## O_i in a-InGaZnO4, at a site where it rests at charge 0 as a peroxide ion, with O bonded to Ga at 1.99 Å, Zn at 2.06 Å, In at 2.30 Å, and O bonded to Zn at 1.99 Å, Zn at 2.20 Å
HISS results
remark: a learned potential made the glass; not checked against measurements, and a related check on crystals missed; a single hole may be bound too weakly; one site in one model
effective correlation energy U: -1.04 eV

## O vacancy near where SiO2 meets the (11-20) face of 4H-SiC, 3.0 Å into the amorphous SiO2 from interface 2, at a site bonded to 2 Si
TASK results
remark: one site in one model; the same calculation in HSE06 missed its lab check
effective correlation energy U (charge +1): -0.98 eV